Calculated properties

Within r²SCAN+rVV10, Hf<sub>0.5</sub>Zr<sub>0.5</sub>O<sub>2</sub> (polar orthorhombic Pca2₁) doped with Y on 6.25% of the cation sublattice and charge-balanced by vacancies on 1.56% of O sites (0% biaxially strained (111) film, disorder represented by a single Hf<sub>15</sub>Zr<sub>15</sub>Y<sub>2</sub>O<sub>63</sub> SQS, concerted polarization flip, polar and spacer layers exchanging roles) (remark: not checked against measurements) is found to have an energy barrier for polarization reversal of 48.1 meV per formula unit, an E<sub>reversed</sub> − E<sub>initial</sub> (dopants fixed in place) of 16.8 meV per formula unit, a P<sub>s</sub> = ΔP/2 along the c axis of 48.6 μC/cm2 and a spontaneous polarization along the film normal of 28.3 μC/cm2.
Within HSE06 on r²SCAN+rVV10 geometries, Si-doped polar orthorhombic ZrO<sub>2</sub> (Pca2₁) with Si on 6.25% of cation sites (film orientation (111), biaxial strain +1%, one Zr<sub>30</sub>Si<sub>2</sub>O<sub>64</sub> SQS, switching path: uniform, via tetragonal) (remark: not checked against measurements; the polar phase is strongly distorted) is found to have an energy barrier for polarization reversal of 32.9 meV per formula unit.
Within r²SCAN+rVV10, ZrO<sub>2</sub> (polar orthorhombic Pca2₁) doped with Sc on 6.25% of the cation sublattice and charge-balanced by vacancies on 1.56% of O sites (-3% biaxially strained (111) film, disorder represented by a single Zr<sub>30</sub>Sc<sub>2</sub>O<sub>63</sub> SQS, concerted polarization flip, polar and spacer layers exchanging roles) (remark: not checked against measurements) is found to have an energy barrier for polarization reversal of 33.9 meV per formula unit, an E<sub>reversed</sub> − E<sub>initial</sub> (dopants fixed in place) of 19.5 meV per formula unit, a P<sub>s</sub> = ΔP/2 along the c axis of 56.3 μC/cm2 and a spontaneous polarization along the film normal of 33.9 μC/cm2.
wurtzite Al<sub>0.75</sub>Sc<sub>0.25</sub>N with 12.5% Zn on the cation sublattice compensated by V_N on 4.17% of N sites (stress-free, one Al<sub>30</sub>Sc<sub>12</sub>Zn<sub>6</sub>N<sub>46</sub> SQS, homogeneous ferroelectric reversal along the path through the layered-hexagonal nonpolar reference) was studied in DFT-PBEsol (remark: not checked against measurements), where its energy barrier for polarization reversal equals 55.7 meV per formula unit and its E<sub>reversed</sub> − E<sub>initial</sub> (dopants fixed in place) equals 2.7 meV per formula unit.
ZrO<sub>2</sub> (polar orthorhombic Pca2₁) doped with Y on 6.25% of the cation sublattice and charge-balanced by vacancies on 1.56% of O sites (zero stress, one Zr<sub>30</sub>Y<sub>2</sub>O<sub>63</sub> SQS supercell, best unconstrained minimum-energy path found for switching 32 f.u.) was studied in r²SCAN+rVV10 (remark: not checked against measurements), where its energy barrier for polarization reversal equals 27.5 meV per formula unit.
P6_3mc GaN ((0001) layer, -1% biaxial strain, lowest polarization-inversion path found with no constraint on the path, 48 formula units) was studied in r²SCAN+rVV10 (remark: not checked against measurements), where its energy barrier for polarization reversal equals 134.7 meV per formula unit.
polar orthorhombic (Pca21) HfO2 with Y on 6.25% of the cation sites, compensating vacancies on 1.56% of the O sites and uncompensated vacancies on 1.56% of the O sites (stress-free, one quasi-random Hf30Y2O62 cell, uniform polarization reversal with oxygen crossing the cation planes, through Pbcm) was studied in HSE06 on r²SCAN+rVV10 geometries (remark: not checked against measurements), where its energy barrier for polarization reversal equals 194.6 meV per formula unit.
Ti-doped polar orthorhombic ZrO<sub>2</sub> (Pca2₁) with Ti on 6.25% of cation sites (film orientation (111), biaxial strain +2%, one Zr<sub>30</sub>Ti<sub>2</sub>O<sub>64</sub> SQS, switching path: uniform, via tetragonal) was studied in HSE06 on r²SCAN+rVV10 geometries (remark: not checked against measurements), where its energy barrier for polarization reversal equals 32.4 meV per formula unit.